Computed values

Formula & System & Method & Remark & Result \\
\hline
an isolated pair of neutral La atoms & lowest electronic state found, the interaction energy over the bare nuclei's repulsion & scalar-relativistic r²SCAN & not checked against measurements & Coulomb screening factor for atoms 0.8 Å apart 0.0133; Coulomb screening factor for atoms 0.9 Å apart 0.00949; Coulomb screening factor for atoms 1 Å apart 0.00697; Coulomb screening factor for atoms 1.1 Å apart 0.00525 \\
gas-phase dissociative electron attachment e⁻ + Sn(dmamp) → Sn⁻ + dmamp & dmamp: 1-dimethylamino-2-methyl-2-propoxo & PBE0-D3(BJ)//ωB97X-D3(BJ) & not checked against measurements & minimum energy thermochemically required for the reaction at 0 K 2.33 eV \\
N3≡Ga• dangling bond near the SiO$_{2}$/GaN polar-face interfaces & 0.7 Å into the GaN from interface 1, the Ga face, (0001), of GaN against SiO2, total charge 0, reaction: Ga-H → bare Ga + H on a nearby anion & r²SCAN + transition-state theory with a kT/h prefactor & one path at one site in one model; not checked against measurements & decadic logarithm of the forward rate constant in 1/s, corrected for zero-point energy, at 125 °C -7.5; decadic logarithm of the forward rate constant in 1/s, corrected for zero-point energy, at 400 °C 1.0 \\
gaseous Rh(Me-amd)(CO) & name: carbonyl(N,N'-dimethylacetamidinato)rhodium & ωB97M-V//ωB97X-D3(BJ) & - & ΔE$_{relax}$ (cation, neutral geometry → cation geometry) -0.35 eV; anion energy change on optimisation from the neutral molecule's geometry -0.46 eV \\
amorphous Si3N4 with 4.3 NH2 and 4.3 NH per nm², carrying the product of Ru(dmbd)(CO)3 → Ru(dmbd)(CO)2* + CO & H2 adsorbed, 1.16 nm² cell & transition-state theory on r²SCAN+rVV10 & not checked against measurements; one patch of a glass that a learned potential made; the slab has a lower form & log10 of the molecular desorption rate constant in s⁻¹ at 450 °C 13.2 \\
vacancy-compensated Y-doped Pca2₁ Hf$_{0.5}$Zr$_{0.5}$O$_{2}$, Y on 12.5% of cation sites and vacancies on 3.12% of O sites & (111)-oriented film, ε = -2% (biaxial), one Hf$_{14}$Zr$_{14}$Y$_{4}$O$_{62}$ special quasirandom structure, monodomain, x1 along the long cell axis, x3 along P referenced to fluorite & r2SCAN & not checked against measurements & clamped-film piezoelectric coefficient d$_{33}$,f along the film normal -2.57 pm/V \\
a-InGaZnO (In:Ga:Zn = 4:2:3) & O atom (bonded to 1 In, 2 Ga and 1 Zn; 2.98 Å from the defect) at an O vacancy holding one H (charge -1; as H on metal; the missing O was bonded to 2 In and 1 Ga; nearest metals Ga at 1.7 Å, In at 2.1 Å, Zn at 2.7 Å, In at 3.4 Å and Zn at 3.5 Å) & HSE06 on r²SCAN geometries & such values missed their lab check; a learned potential made the glass; it may ionize in a larger cell; metals trap two of the electrons, and in HSE06 such forms are almost never as stable as charge +1; includes a lasting rearrangement of the glass & C_Q(¹⁷O) -2.16 MHz \\
Sb cluster with 4 atoms on W(110) & not reacted with the substrate & RPBE & the same calculation in r2SCAN+rVV10 missed its lab check; a much lower form may have been missed; a larger cell may hold a lower, longer shape & energy of the heaped or upright form less the flat-lying form 4.31 eV \\
AlAs & aluminum-site hafnium ($\mathrm{Hf_{Al}}$) & r²SCAN with HSE06 band edges + a polaron self-interaction correction & such peaks were too low in GaN; this method missed its lab check on levels & PL peak position for radiative hole capture by the 0 charge state 1.51 eV \\
gaseous Re(O)H⁻ & quartet, anion of: hydridooxorhenium & PBE0-D3(BJ)//ωB97X-D3(BJ) & the doublet is spin-contaminated, so the true gap may differ much & relative electronic energy of the doublet state (quartet = 0) 0.11 eV \\
perovskite LaAlO3 & (001) film at +3% biaxial strain, space group Imma, pseudocubic axes a ≤ b, single domain at 0 K and fixed strain & LDA & not checked against measurements & smallest eigenvalue of the static dielectric tensor 23.2; intermediate principal static relative permittivity 28.6; largest principal component of the total (electronic + ionic) static dielectric tensor 39.9 \\
the reaction SiH2CH3* → SiHCH3* + H* on Ni(111) & - & harmonic transition-state theory on rev-vdW-DF2 & this method missed its lab check on barriers & log10(k$_{f}$/s⁻¹) at 200 °C 13.0; log10(k$_{f}$/s⁻¹) at 300 °C 13.1; log10(k$_{f}$/s⁻¹) at 400 °C 13.1; log10 of the reverse rate constant in s⁻¹ at 300 °C, per site at unit coverages 10.3 \\
isolated system of one neutral potassium atom and one neutral bromine atom & lowest electronic state found, relative to the separated-atom limit & scalar-relativistic Hartree-Fock & not checked against measurements & potential energy of interaction with the atoms 0.5 Å apart 1252.9 eV; potential energy of interaction with the atoms 0.6 Å apart 709.0 eV; potential energy of interaction with the atoms 0.7 Å apart 441.6 eV; potential energy of interaction with the atoms 0.8 Å apart 291.6 eV; potential energy of interaction with the atoms 0.9 Å apart 197.1 eV; potential energy of interaction with the atoms 1 Å apart 133.4 eV \\
gas-phase reaction [IrCl(CO)2]2 → 2 IrCl(CO)2 & - & a collision-limit estimate on ωB97M(2)//PBE0-D3(BJ) & not checked against measurements & log10 of an upper bound on the high-pressure rate constant in s⁻¹ at 200 °C -7.4; log10 of an upper bound on the high-pressure rate constant in s⁻¹ at 300 °C -2.6; log10 of an upper bound on the high-pressure rate constant in s⁻¹ at 400 °C 0.7 \\
cubic (B1) Al$_{0.67}$Sc$_{0.33}$N with 18.8% Be on the cation sublattice and 6.25% compensating vacancies on the N sublattice & zero pressure, one Al$_{23}$Sc$_{16}$Be$_{9}$N$_{45}$ SQS & PBEsol & the same calculation in r2SCAN+rVV10 missed its lab check & relative energy with respect to the wurtzite phase 18.1 meV per formula unit \\
(100) slab in vacuum with 9 cation layers cleaved from bulk rock-salt AlN (space group Fm-3m) & without adsorbed species & r²SCAN+rVV10 & this method missed its lab check & cation interlayer relaxation Δd_1,2 vs. bulk (counted from the surface inward, top and bottom averaged) -1.7 %; cation interlayer relaxation Δd_2,3 vs. bulk (counted from the surface inward, top and bottom averaged) 0.4 %; cation interlayer relaxation Δd_3,4 vs. bulk (counted from the surface inward, top and bottom averaged) 0.0 %; cation interlayer relaxation Δd_4,5 vs. bulk (counted from the surface inward, top and bottom averaged) 0.1 % \\
cleavage of nitrogen from surface-bound CHCHN, with C$_{2}$H$_{2}$ and N both staying adsorbed, on NiSi$_{2}$(111) terminated by silicon & - & harmonic transition-state theory on rev-vdW-DF2 & this method missed its lab check on barriers; the surface itself rearranges & log10(k$_{f}$/s⁻¹) at 200 °C -7.1; log10(k$_{f}$/s⁻¹) at 300 °C -3.6; log10(k$_{f}$/s⁻¹) at 400 °C -1.1; log10 of the reverse rate constant in s⁻¹ at 300 °C, per site at unit coverages 6.1 \\
hydroxylated ($\bar{1}$11) face of monoclinic-phase HfO$_{2}$ bearing 2.3 terminal and 2.3 bridging OH groups per square nanometer & C atom (bonded to 2 F and C, and to O of the surface) of intact adsorbed hexafluorobutadiene, adsorbate coverage of 0.76 per nm² & HSE06 ΔSCF on r²SCAN+rVV10 geometries & not checked against measurements; a bond of the surface opens & ΔE$_{B}$(C 1s) relative to C coordinated by 2 F and one C in C$_{4}$F$_{6}$ gas -0.52 eV \\
amorphous InGaZnO4 (cooled at 3 K/ps) & O atom (bonded to 1 In and 4 Zn; 3.44 Å from the defect) at an O vacancy holding one H (charge +1; as H on metal; the missing O was bonded to 2 In and 1 Zn; nearest metals Zn at 1.8 Å, In at 2.1 Å, In at 2.1 Å, Ga at 3.3 Å and Zn at 3.5 Å) & r2SCAN & not checked against measurements; a learned potential made the glass; without the cell's charged background, about 0.2 eV higher per unit of positive charge; with the core hole its sign may differ & initial-state O 1s binding energy relative to the average for oxygen in the defect-free film 0.42 eV; initial-state O 1s core-level binding energy shift relative to the same atom in the defect-free structure 0.19 eV \\
In-Ga-O in the amorphous phase (In:Ga at. ratio 1:1) & O atom (bonded to 2 In and 2 Ga; 3.86 Å from the defect) at interstitial H (charge +1; as a hydroxyl; nearest metals In at 2.6 Å, In at 2.7 Å, In at 2.7 Å, In at 3.0 Å and Ga at 3.0 Å) & LAK on r²SCAN geometries & such values missed their lab check; a learned potential made the glass; includes a lasting rearrangement of the glass & C_Q(¹⁷O) -2.08 MHz \\
W substituting for Ni at the Σ3 (111)[1-10] symmetric tilt grain boundary in CsCl-type NiAl & one solute atom per 0.57 nm² & RPBE & not checked against measurements & energy change on moving the solute from a substitutional site in bulk NiAl to the most stable segregation site -0.45 eV \\
formation of the neutral complex [Sn(C$_{2}$O$_{4}$)(H$_{2}$O)$_{2}$] from [Sn(H$_{2}$O)$_{5}$]²⁺ and C$_{2}$O$_{4}$²⁻ with release of 3 H$_{2}$O in aqueous solution & ligand, in any protonation state: oxalate & PBE0-D3(BJ)/SMD//B3LYP-D4 with 12 explicit outer waters & the same calculation in ωB97M-V/SMD missed its lab check; the method's mean absolute error on like measurements is 2.2 log units & lg K for complex formation at 25 °C 6.6 \\
bare Ru(0001) surface & reaction Ru(tmm)(CO)3 → C7H5O3Ru* + H* (by C-H scission; Ru(tmm)(CO)3 = tricarbonyl(trimethylenemethane)ruthenium) at a full inhibitor layer of trimethylamine (bound by NMe3 → C3H8N* + ½ H2; 3.2 per nm²), surface cell area 1.57 nm², p = 10 Pa & transition-state theory on rev-vdW-DF2//r²SCAN+rVV10 & not checked against measurements; with estimated vibrations & k$_{B}$ T² d ln k/dT for the reaction from the adsorbed state at 250 °C 1.25 eV; decadic logarithm of the rate coefficient in s⁻¹ for reaction out of the adsorbed state at 250 °C 0.4; base-10 logarithm of the reverse rate coefficient in s⁻¹ at 250 °C 8.2; base-10 logarithm of the reactive sticking coefficient, 250 °C -12.7 \\
Cl_O in a-Ga$_{2}$O$_{3}$ & on a threefold O site with Ga neighbors at 1.81, 1.89 and 1.90 Å in the pristine host, Fermi energy at the conduction band edge, with respect to ½Cl$_{2}$ and ½O$_{2}$ & HSE06 & a learned potential made the glass; not checked against measurements; one site in one model; the ion has left its site, so it's more like an interstitial near a neutral vacancy & E$_{form}$, charge state -1 2.82 eV \\